{"formula": "wurtzite AlN", "sg": "P63mc", "case": "Ge on Al's site next to a vacancy of Al, charge 0, spin 1, about C1 symmetry, nucleus: N with 3 Al at 1.87 to 1.88 Å, with the most spin", "xc": "DD-PBE0 on HSE06 geometries", "isotropic hyperfine parameter A_iso of ¹⁴N [MHz]": 14.8, "¹⁴N dipolar HFCC A_dip (A∥ = A_iso + 2A_dip) [MHz]": 18.3, "¹⁴N nuclear quadrupole coupling constant [MHz]": 5.35, "∫(ρ↑ − ρ↓) dV over the atom's Voronoi cell [electrons]": 0.806}